Calculated properties

crystal  space group  case  theory  result
CoNiAs2  Pnnm  (001) surface, 3.6 Å film  PBE  work function 4.85 eV
Ge₃Si₃N₈  Pm, No. 6  Bi(Si) center (site 1 of 3), 1 of 6 replaced  r2SCAN  calculated largest spacing between adjacent energy levels near the Fermi level 1.244 eV; calculated electronic gap between occupied and empty levels 0.000 eV